decomposition of surface-bound SiHOCH₃ to surface-bound CH₃O and SiH on silicon-terminated NbSi₂(101̄2)
functional: rev-vdW-DF2
transition-state O–Si bond length for the bond being broken: 2.27 Å
magnitude of the imaginary frequency at the transition state in the rigid-slab approximation: 100 1/cm
total net Bader charge of the adsorbed species in the TS geometry: -0.78 e
zero-point energy contribution to the forward activation barrier: -0.02 eV

SiOC(CH₃)(CHC(CH₃)(O))* → acac* + Si* on the Ni(111) surface, acac: acetylacetonate
functional: rev-vdW-DF2
transition-state O–Si bond length for the bond being broken: 2.31 Å
magnitude of the imaginary frequency at the transition state in the rigid-slab approximation: 127 1/cm
total net Bader charge of the adsorbed species in the TS geometry: -0.24 e
zero-point energy contribution to the forward activation barrier: -0.03 eV

SiH₃OCH(CH₂N(CH₃)₂)(CH₃)* → dmap* + SiH₃* on Si-terminated NiSi₂(111), dmap: 1-dimethylamino-2-propoxide
functional: rev-vdW-DF2
remark: it probably has a faster way to split
transition-state O–Si bond length for the bond being broken: 1.85 Å
magnitude of the imaginary frequency at the transition state in the rigid-slab approximation: 158 1/cm
total net Bader charge of the adsorbed species in the TS geometry: -0.35 e
zero-point energy contribution to the forward activation barrier: -0.03 eV

the reaction SiHOH* → OH* + SiH* on Ru(10-15)
functional: rev-vdW-DF2
remark: the barrier may be far too high, as the path may not begin at the reactant's lowest pose
transition-state O–Si bond length for the bond being broken: 2.18 Å
magnitude of the imaginary frequency at the transition state in the rigid-slab approximation: 211 1/cm
total net Bader charge of the adsorbed species in the TS geometry: 0.09 e
zero-point energy contribution to the forward activation barrier: 0.01 eV

surface step SiH₃OC(CH₃)(CHC(CH₃)(O))* → acac* + SiH₃* on the Ni/Si-terminated NiSi(111) surface, acac: acetylacetonate
functional: rev-vdW-DF2
transition-state O–Si bond length for the bond being broken: 2.18 Å
magnitude of the imaginary frequency at the transition state in the rigid-slab approximation: 440 1/cm
total net Bader charge of the adsorbed species in the TS geometry: -1.91 e
zero-point energy contribution to the forward activation barrier: -0.06 eV

on Mo(110), the step SiH₂OC(CH₃)(CHC(CH₃)(O))(a) → acac(a) + SiH₂(a), acac: acetylacetonate
functional: rev-vdW-DF2
transition-state O–Si bond length for the bond being broken: 2.23 Å
magnitude of the imaginary frequency at the transition state in the rigid-slab approximation: 83 1/cm
total net Bader charge of the adsorbed species in the TS geometry: -1.86 e
zero-point energy contribution to the forward activation barrier: -0.02 eV

OSiO* → SiO* + O* on the Si-terminated CoSi₂(111) surface
functional: rev-vdW-DF2
transition-state O–Si bond length for the bond being broken: 2.62 Å
magnitude of the imaginary frequency at the transition state in the rigid-slab approximation: 79 1/cm
total net Bader charge of the adsorbed species in the TS geometry: -1.81 e
zero-point energy contribution to the forward activation barrier: -0.05 eV

the reaction SiI2OC(CH3)(CHC(CH3)(O))* → acac* + SiI2* on Co/Si-terminated CoSi(100), acac: acetylacetonate
functional: rev-vdW-DF2
remark: the barrier may be too low, as DFT didn't follow the whole path
transition-state O–Si bond length for the bond being broken: 2.68 Å
magnitude of the imaginary frequency at the transition state in the rigid-slab approximation: 7 1/cm
total net Bader charge of the adsorbed species in the TS geometry: -1.22 e
zero-point energy contribution to the forward activation barrier: -0.02 eV

dissociation of adsorbed SiO into adsorbed O and Si on Ir(211)
functional: rev-vdW-DF2
remark: the saddle has no imaginary mode on a rigid slab
transition-state O–Si bond length for the bond being broken: 2.80 Å
total net Bader charge of the adsorbed species in the TS geometry: 0.15 e
zero-point energy contribution to the forward activation barrier: -0.03 eV

surface reaction SiHOH_ads → OH_ads + SiH_ads over W(110)
functional: rev-vdW-DF2
transition-state O–Si bond length for the bond being broken: 2.31 Å
magnitude of the imaginary frequency at the transition state in the rigid-slab approximation: 185 1/cm
total net Bader charge of the adsorbed species in the TS geometry: -0.58 e
zero-point energy contribution to the forward activation barrier: -0.01 eV

reaction SiOCH(CH2N(CH3)2)(CH3)* → dmap* + Si* on Cu(111), dmap: 1-dimethylamino-2-propoxide
functional: rev-vdW-DF2
transition-state O–Si bond length for the bond being broken: 2.56 Å
magnitude of the imaginary frequency at the transition state in the rigid-slab approximation: 108 1/cm
total net Bader charge of the adsorbed species in the TS geometry: -0.20 e
zero-point energy contribution to the forward activation barrier: -0.04 eV